Task: estimate the HSE06 result for a Ti-on-Hf substitution (Ti_Hf) in monoclinic HfO2 (P2_1/c, no. 14) (charge -2, spin 1, about C1 symmetry, nucleus: Hf with 7 O at 2.06 to 2.25 Å, 4.02 Å from the atom with the most spin) (remark: hardly checked against measurements for such a metal; the isotropic part lacks core polarization).
Answer: isotropic hyperfine coupling constant of ¹⁷⁷Hf 2.23 MHz and ¹⁷⁷Hf anisotropic hyperfine parameter b (A∥ = a + 2b) 0.18 MHz

Q: What does DD-PBE0 on HSE06 geometries give for an O vacancy (V_O) in HfZrO4 (Pc, no. 7) (polar orthorhombic phase, Hf and Zr in alternate (001) planes, charge -1, spin 1/2, on the O site with 2 Hf and 2 Zr at a mean 2.19 Å, about C1 symmetry, nucleus: Hf with 6 O at 2.04 to 2.23 Å, 3.39 Å from the atom with the most spin) (remark: hardly checked against measurements for such a metal; the isotropic part lacks core polarization)?
A: The isotropic hyperfine coupling constant of ¹⁷⁷Hf is 58.4 MHz and the ¹⁷⁷Hf anisotropic hyperfine parameter b (A∥ = a + 2b) is 4.95 MHz.